Computed values

Y2Au3Zn2 [Cmcm] by DFT-r2SCAN -> volume 20.6 Å³/atom